Computed values

## α-cristobalite SiO2(101) surface with 4.9 single silanol groups per nm², surface O atom (bonded to Si, and to Zn of the adsorbate; 0.3 Å below the adsorbate-free surface's top heavy atom) beside the adsorbed product of the step Zn-O-H* + HfCl4 → Zn-O-HfCl3* + HCl (earlier: ZnMe2 binds at O-H and loses Me as CH4, then H2O replaces the grafted group's Me with OH, releasing CH4), θ = 0.61 nm⁻²
PBEsol ΔSCF on r2SCAN+rVV10 geometries results
remark: its lab check passed, but had no case like this; the product may have lower forms
core-level O 1s binding energy (from the vacuum level of the adsorbate-free surface, calibrated to one measured line): 536.54 eV
core-level O 1s binding-energy shift (relative to the substrate's own line): -1.40 eV

## hydroxyl-covered monoclinic HfO2(-111) with OH densities of 2.3 nm⁻² (terminal) and 2.3 nm⁻² (bridging), surface O atom (bonded to 2 Hf, and to Hf of the adsorbate; 0.6 Å below the adsorbate-free surface's top heavy atom) beside the adsorbed product of the step O-H* + O-HfCl3* → (O)2HfCl2* + HCl (earlier: HfCl4 binds at O-H and loses Cl as HCl), θ = 0.76 nm⁻²
PBEsol ΔSCF on r2SCAN+rVV10 geometries results
remark: its lab check passed, but had no case like this; the product may have lower forms
core-level O 1s binding energy (from the vacuum level of the adsorbate-free surface, calibrated to one measured line): 535.86 eV
core-level O 1s binding-energy shift (relative to the substrate's own line): 0.52 eV